Task: estimate the r²SCAN's bands fitted to HSE06's (with spin-orbit coupling) result for Ba3Al2Sb4 [Pnnm] (temperature: 900, bands: hse06, carriers: holes, doping: 19).
Answer: HSE06 band gap of the underlying bands, including spin–orbit coupling 0.61 eV